TiTa4Mo5 in P4/mmm / r2SCAN meta-GGA / nearest-neighbour Ti–Mo distance: 2.76 Å / nearest-neighbour Ta–Mo distance: 2.77 Å
Ba4Pd2Zn3 in C2/m / r2SCAN meta-GGA / nearest-neighbour Pd–Zn distance: 2.62 Å / nearest-neighbour Ba–Pd distance: 3.13 Å / nearest-neighbour Ba–Zn distance: 3.34 Å